Compound & Space group & Functional & Conduction-band effective mass [m₀] \\
\hline
rhombohedral Sn₃VBr₈ & R-3m & r2SCAN+U+rVV10 & 0.67 \\
Cs2VBr4Cl2 & Fmmm & r2SCAN+U+rVV10 & 2.70 \\
LiBr3 & R-3m & r2SCAN+rVV10 & 0.36 \\
tetragonal Cs₅AuI₄ & I4/m & r2SCAN+rVV10 & 1.20 \\
monoclinic La₅Ir₂O₁₂ & C2/m & DFT (r2SCAN) & 41.00 \\
orthorhombic Y₃PS₆ & Cmc2₁ & DFT (r2SCAN) & 1.30 \\
weberite-type Ca₂Sb₂O₇ & - & DFT (r2SCAN) & 0.35 \\
orthorhombic Tl₂PuI₂Br₄ & Immm & r2SCAN+rVV10 & 15.00 \\
orthorhombic Pb₃VCl₈ & C222 & r2SCAN+U+rVV10 & 0.48 \\
C10H12Se4 & P21/c & r2SCAN+rVV10 & 2.20 \\
monoclinic Na₂Y₃AgSe₆ & C2/m & r2SCAN+rVV10 & 0.60 \\
monoclinic K₂Pb₃F₈ & C2/m & DFT (r2SCAN) & 0.74 \\